DFT results

WS2/MoS2/WS2 sandwich structure in the AbA/BcB/CaC configuration (bottom/middle/top), stacking listed bottom to top, anions in uppercase, layers strained to a common in-plane lattice constant | r2SCAN+rVV10 (remark: not checked against measurements) | a 3.173 Å | in-plane biaxial strain of the WS2 layer -0.02 % | in-plane biaxial strain of the MoS2 layer 0.05 % | interlayer binding energy per van der Waals gap 22.02 meV/Å² | change in electrostatic potential from the bottom vacuum to the top vacuum -108.5 mV | OOP 2D polarization (positive when pointing up) -0.961 pC/m